## wurtzite GaN doped with 33.3% Lu on the cation sites, (0001) film, +3% biaxial strain, one Ga32Lu16N48 SQS
r2SCAN+rVV10 results
remark: not checked against measurements
longitudinal sound speed along c at open circuit: 5.63 km/s